Simulation summary

Crystal & Space group & Method & Result \\
\hline
PuBr$_2$Cl$_3$ & Cm & r2SCAN+rVV10 & m$_e$*[010] 2.7 m₀; conduction-band effective mass normal to the (001) plane 9.1 m₀; conduction-band effective mass along a 11 m₀ \\
Be$_2$MgCs$_2$S$_4$ & C2/m & r2SCAN & m$_e$*[010] 0.52 m₀; electron effective mass m* along a direction tilted 3° from the reciprocal axis a* 0.71 m₀; effective mass m$_n$* for electrons 3° away from the c axis 1.4 m₀ \\
C$_{17}$H$_{12}$Cl$_2$N$_2$O$_2$Pb & P$\bar{1}$ & r2SCAN+rVV10 & electron effective mass at 2° from the a axis 6.2 m₀; effective mass of electrons along the crystallographic c axis 10 m₀ \\
In$_2$CuLiS$_4$ & I$\bar{4}$ & r2SCAN & electron eff. mass (ab plane) 0.21 m₀; effective mass of electrons along the crystallographic c axis 0.23 m₀ \\
TlAlTiO4 & Imm2 & r2SCAN & m$_e$*[010] 0.52 m₀; effective mass of electrons along the crystallographic c axis 0.63 m₀; conduction-band effective mass along a 0.81 m₀ \\
C30H32N6NiO4P2S4 & P-1 & r2SCAN+rVV10 & conduction-band effective mass along a 21 m₀ \\
Sr2YCu2FeO7 & Ima2 & r2SCAN+U & effective mass of electrons along the crystallographic c axis 0.72 m₀; m$_e$*[010] 0.73 m₀ \\
SrCaO$_4$ & C2 & r2SCAN & effective mass m$_n$* for electrons 25° away from the c axis 0.57 m₀; m$_e$*[010] 3.4 m₀; electron effective mass m* along a direction tilted 25° from the reciprocal axis a* 5.2 m₀ \\
WMg$_2$Na$_3$O$_6$ & C2/m & r2SCAN+U & conduction-band effective mass along a 2.0 m₀; m$_e$*[010] 8.7 m₀; conduction-band effective mass normal to the (001) plane 39 m₀ \\
Cs2NbOCl5 & I4mm & r2SCAN+rVV10 & electron eff. mass (ab plane) 1.4 m₀; effective mass of electrons along the crystallographic c axis 19 m₀ \\
NaVN2 & I-42d & r2SCAN & electron eff. mass (ab plane) 1.4 m₀; effective mass of electrons along the crystallographic c axis 0.80 m₀ \\
VNa$_4$O$_4$ & P$\bar{1}$ & r2SCAN+U & electron effective mass at 17° from the normal to the ac plane 0.69 m₀; effective electron mass at 16° to the [101] direction 0.83 m₀; effective electron mass at 22° to the [10$\bar{1}$] direction 0.98 m₀ \\
Sb$_2$O$_2$BrCl & P4mm & r2SCAN+rVV10 & electron eff. mass (ab plane) 0.28 m₀; effective mass of electrons along the crystallographic c axis 0.99 m₀ \\
KTmSnCl6 & P312 & r2SCAN+rVV10 & electron eff. mass (ab plane) 2.4 m₀; effective mass of electrons along the crystallographic c axis 3.6 m₀ \\
VRb$_4$F$_6$ & R$\bar{3}$c & r2SCAN+U & electron eff. mass (ab plane) 0.55 m₀; effective mass of electrons along the crystallographic c axis 0.57 m₀ \\
Sc3CrO6 & R-3 & r2SCAN+U & electron eff. mass (ab plane) 4.5 m₀; effective mass of electrons along the crystallographic c axis 2.9 m₀ \\
Ni$_6$OF$_{11}$ & Amm2 & r2SCAN+U & conduction-band effective mass along a 3.8 m₀; effective mass of electrons along the crystallographic c axis 5.5 m₀ \\
MnEuRbO$_3$ & Cmcm & r2SCAN+U & effective mass of electrons along the crystallographic c axis 5.5 m₀; conduction-band effective mass along a 20 m₀ \\
AlCa$_3$Na$_3$Sb$_4$ & P6$_3$mc & r2SCAN+rVV10 & electron eff. mass (ab plane) 0.41 m₀; effective mass of electrons along the crystallographic c axis 0.60 m₀ \\
UBi$_2$NaS$_6$ & R3 & r2SCAN+rVV10 & electron eff. mass (ab plane) 7.5 m₀; effective mass of electrons along the crystallographic c axis 7.5 m₀ \\
Rb2ZnCrS4 & Fddd & r2SCAN+rVV10 & conduction-band effective mass along a 3.2 m₀; m$_e$*[010] 5.5 m₀; effective mass of electrons along the crystallographic c axis 46 m₀ \\
Sn$_2$GeF$_6$ & P$\bar{1}$ & r2SCAN & electron effective mass m* along a direction tilted 20° from the reciprocal axis a* 0.43 m₀; effective electron mass at 10° to the [111] direction 1.5 m₀; effective electron mass at 6° to the [01$\bar{1}$] direction 2.9 m₀ \\
PuTlLiBr$_6$ & P$\bar{3}$1c & r2SCAN+rVV10 & effective mass of electrons along the crystallographic c axis 34 m₀ \\
Mo$_2$InCuO$_8$ & C2/c & r2SCAN & m$_e$*[010] 1.4 m₀; electron effective mass m* along a direction tilted 38° from the reciprocal axis a* 1.4 m₀; effective mass m$_n$* for electrons 38° away from the c axis 4.7 m₀ \\
C$_{10}$H$_{10}$Cl$_2$N$_2$O$_2$ & P2$_1$ & r2SCAN+rVV10 & conduction-band effective mass along a 4.2 m₀; m$_e$*[010] 15 m₀ \\
HfY$_3$Na$_3$S$_8$ & R$\bar{3}$m & r2SCAN & electron eff. mass (ab plane) 0.52 m₀; effective mass of electrons along the crystallographic c axis 1.9 m₀ \\
RbKSn2Bi2 & No. 156 & r2SCAN+rVV10 & electron eff. mass (ab plane) 0.19 m₀; effective mass of electrons along the crystallographic c axis 0.13 m₀ \\
La$_2$CaSe$_4$ & P2/m & r2SCAN+rVV10 & effective mass of electrons in the [101] direction 0.35 m₀; m$_e$*[010] 0.37 m₀; effective mass of electrons in the [10$\bar{1}$] direction 3.2 m₀ \\
P$_2$TeS$_6$ & R3 & r2SCAN+rVV10 & electron eff. mass (ab plane) 2.0 m₀; effective mass of electrons along the crystallographic c axis 3.5 m₀ \\
C$_{15}$H$_{13}$BrO$_4$ & P$\bar{1}$ & r2SCAN+rVV10 & electron effective mass at 11° from the a axis 4.2 m₀; effective electron mass at 14° to the [11$\bar{1}$] direction 13 m₀; effective electron mass at 19° to the [111] direction 17 m₀ \\
AgMnS$_2$O$_8$ & C2/m & r2SCAN+U & electron effective mass m* along a direction tilted 4° from the reciprocal axis a* 4.0 m₀; m$_e$*[010] 8.7 m₀; effective mass m$_n$* for electrons 4° away from the c axis 22 m₀ \\
MnSiO3 & Pbcn & r2SCAN+U & effective mass of electrons along the crystallographic c axis 0.45 m₀; m$_e$*[010] 0.47 m₀; conduction-band effective mass along a 0.47 m₀ \\